Formula	Case	Method	Remark	Lower limit of the stable charge states [e]
cubic Y2O3	Sr replacing Y, substitutional site 8a, coordination number 6 with O ligands, mean bond length at the site 2.28 Å	HSE06 hybrid DFT	a lower state may be missing; a further charge may be stable; not checked against measurements	-1